Calculated properties

[HSE] beta-molybdenum diboride, vanadium-for-Mo substitution, substituted fraction x = 1/8: substitution energy = -0.7 eV
[MACE-MPA-0 (machine-learned potential)] ordered Zr₀.₂Ti₀.₈N [#87], C_N (next to 5 Ti and 1 Zr), substituted fraction x = 1/15: substitution energy = 1.4 eV
[r2SCAN+rVV10] D022 TaPd₃, Ti_Ta, substituted fraction x = 1/9: substitution energy = -0.7 eV
[SevenNet-0 (machine-learned potential)] Ba₂ScBiO₆ [#225], Sn_Bi, substituted fraction x = 1/4: substitution energy = -1.4 eV
[SevenNet-0 (machine-learned potential)] A15 triniobium aluminide, Ni_Al, substituted fraction x = 1/8: substitution energy = 0.6 eV
[MS-B86bl] AgInSe2 [R-3m], Cu substituting for In, 1 in 7 (remark: doubtful: it includes the strain energy of another functional's geometry): substitution energy = 1.6 eV
[PET-OMat-S (machine-learned potential)] TiNbWAl₉ [#8], Ta_Nb, substituted fraction x = 1/5: substitution energy = 0.4 eV
[SG4] In2GaP2Sb [Imm2], Ge substituting for Ga, 1 in 5 (remark: doubtful: it includes the strain energy of another functional's geometry): substitution energy = 1.2 eV
[r²SCAN] Li₂Ba₂ZrS₅ [#12], Ni_Li, substituted fraction x = 1/6: substitution energy = 2.1 eV
[GGA-PBEsol] La4Ni3O8 [Fmmm], P substituting for O (site 1 of 3), 1 in 16 (remark: doubtful): substitution energy = 5.1 eV
[r2SCAN+rVV10] Ba₂NiTe₄O₁₀Cl₂ [#2], N_O (site 5 of 5), substituted fraction x = 1/20: substitution energy = 4.2 eV
[HSE] FeZn₂Al₆ [#157], Cd_Zn, substituted fraction x = 1/12: substitution energy = 0.6 eV
[mBEEF] Ti₆Ir₇Al₁₆ [#225], Mn_Ir (site 1 of 2), substituted fraction x = 1/7 (remark: doubtful: it includes the strain energy of another functional's geometry): substitution energy = 2.8 eV
[MACE-MPA-0+D3(BJ) (machine-learned potential)] zinc tantalate (ZnTa₂O₆) [#136], C_O (site 1 of 2), substituted fraction x = 1/24: substitution energy = 7.1 eV
[GGA-PBEsol] NbRhNi₂ [#59], Pd_Rh, substituted fraction x = 1/8: substitution energy = 0.3 eV
[SevenNet-0 (machine-learned potential)] ordered Hf₀.₇₅Zr₂.₂₅O [#155], S_O (next to 3 Hf and 3 Zr), substituted fraction x = 1/8: substitution energy = 2.5 eV
[r2SCAN+SOC] hexagonal ZrO [P-62m], Mg substituting for Zr (6-fold site), 1 in 18 (remark: doubtful: it includes the strain energy of another functional's geometry): substitution energy = 1.5 eV
[HSE] Pd₅Si [#63], Pb_Si, substituted fraction x = 1/6: substitution energy = 2.2 eV
[HSE] Ti₃Mo₃Al₂ [#155], W_Mo, substituted fraction x = 1/12: substitution energy = 0.3 eV
[MACE-MPA-0 (machine-learned potential)] SrNiCuZn [#160], Cd_Zn, substituted fraction x = 1/8: substitution energy = 0.5 eV
[HSE] α-Sn [Fd-3m], Ir substituting for Sn, 1 in 32 (remark: doubtful: it includes the strain energy of another functional's geometry): substitution energy = 1.6 eV
[r²SCAN] AgIn₅ [#140], Pb_In (9-fold site), substituted fraction x = 1/20 (remark: doubtful): substitution energy = 0.2 eV
[GGA-PBEsol] B-type Sc2O3 [C2/m], Se substituting for O (site 3 of 5), 1 in 27: substitution energy = 5.5 eV
[DFT-LDA] SrPtGa [#187], Hg_Ga, substituted fraction x = 1/8 (remark: doubtful: it includes the strain energy of another functional's geometry): substitution energy = 0.4 eV
[r²SCAN] ordered PbS₀.₅Se₀.₅ [#47], Cl_Se (site 2 of 2), substituted fraction x = 1/6: substitution energy = -0.1 eV
[HSE] Pt₂CuAl [#123], Ag_Cu, substituted fraction x = 1/8: substitution energy = 1.0 eV
[r²SCAN] ordered Sc₀.₂₅In₀.₃₇₅Ga₀.₃₇₅N [#156], B_Ga (site 1 of 3), substituted fraction x = 1/12: substitution energy = 1.0 eV
[PET-OMat-S (machine-learned potential)] ZrPtSi [#186], Cu_Pt, substituted fraction x = 1/12: substitution energy = 1.4 eV
[r²SCAN] Cu₂NiZnTe₄ [#121], Cr_Cu, substituted fraction x = 1/8 (remark: doubtful: the cells may be in different spin or electronic states, so their differences needn't come from the stated change): substitution energy = -0.1 eV
[GGA-PBEsol] Y₃Zn₂Ga₄ [#12], In_Ga (next to 2 Ga and 1 Zn), substituted fraction x = 1/12: substitution energy = 0.5 eV
[r2SCAN+D3(BJ)] Li₂NbO₃ [#12], In_Nb, substituted fraction x = 1/6: substitution energy = 2.7 eV
[rev-vdW-DF2] titanium trisulfide (TiS₃) [#11], Hf_Ti, substituted fraction x = 1/8: substitution energy = -0.7 eV